* Ti(CH$_{3}$NCH$_{2}$)(ads) on TiSi$_{2}$(021) (C49 structure, Si termination, a < c < b): rev-vdW-DF2 shortest bond from adsorbate Ti to surface Si 2.54 Å, shortest bond from adsorbate Ti to surface Ti 2.84 Å, shortest bond from adsorbate C to surface Si 1.94 Å, longest C-H bond length within the adsorbate 1.11 Å, Ti-N bond length within the adsorbate 1.92 Å, longest C-N bond length within the adsorbate 1.46 Å
* Ti(cyclo[CCHCHCHCHCH])(C6H6) adsorbed on Si-terminated TiSi(210) (axes b < c < a): rev-vdW-DF2 shortest bond from adsorbate Ti to surface Si 2.50 Å, shortest bond from adsorbate Ti to surface Ti 3.09 Å, shortest bond from adsorbate C to surface Ti 2.29 Å, shortest bond from adsorbate C to surface Si 2.01 Å, longest Ti-C bond length within the adsorbate 2.36 Å, longest C-C bond length within the adsorbate 1.46 Å